Simulation summary

| Crystal | Case | Theory | Remark | Reaction energy per molecule for raising the grafting density from 0 to 0.7 nm⁻² [eV] | Reaction energy per molecule for raising the grafting density from 0.7 to 1.3 nm⁻² [eV] | Reaction energy per molecule for raising the grafting density from 1.3 to 2 nm⁻² [eV] | Reaction energy per molecule for raising the grafting density from 2 to 2.7 nm⁻² [eV] | Reaction energy per molecule for raising the grafting density from 2.7 to 3.4 nm⁻² [eV] | Reaction energy per molecule for raising the grafting density from 3.4 to 4 nm⁻² [eV] |
|---|---|---|---|---|---|---|---|---|---|
| Cu (111), bare | inhibitor layer of butylphosphonic acid (bound by BuPO3H2 → PC4H10O3* + ½ H2), 1.48 nm² supercell | RPBE//r²SCAN+rVV10 | r2SCAN+rVV10 missed its lab check on layers' densities and losses | 0.37 | 0.20 | 0.02 | 0.27 | 0.28 | 0.58 |